r2SCAN predicts that the Zr-Al compound Zr<sub>5</sub>Al<sub>4</sub> in P6<sub>3</sub>/mcm has a ρ × λ (worst axis) of 29.3 ×10⁻¹⁶ Ω m².
r2SCAN gives ordered RhGe<sub>0.5</sub>Si<sub>0.5</sub> in P2<sub>1</sub>/m a ρ × λ (worst axis) of 59.6 ×10⁻¹⁶ Ω m².
r2SCAN gives AgPdTeO<sub>6</sub> in P-31c a ρ × λ (worst axis) of 45.7 ×10⁻¹⁶ Ω m² and a degree of spin polarization of the current of -100 %.
r2SCAN predicts that the Rh-Pd-Sn compound Rh<sub>2</sub>PdSn<sub>4</sub> in C2/m has a ρ × λ (worst axis) of 31.3 ×10⁻¹⁶ Ω m².
r2SCAN predicts that the Dy-Pd-Sn compound DyPdSn in Pnma has a ρ × λ (worst axis) of 26.3 ×10⁻¹⁶ Ω m².
r2SCAN gives La2RuCu3Ga4 in P-4m2 a ρ × λ (worst axis) of 35.8 ×10⁻¹⁶ Ω m².
r2SCAN gives Ti2MoB2 in P4/mbm a ρ × λ (worst axis) of 13.3 ×10⁻¹⁶ Ω m².
r²SCAN+rVV10 predicts that the yttrium zirconium nitride Y<sub>3</sub>Zr<sub>2</sub>N<sub>4</sub> in P-3m1 has a ρ × λ (worst axis) of 84.9 ×10⁻¹⁶ Ω m².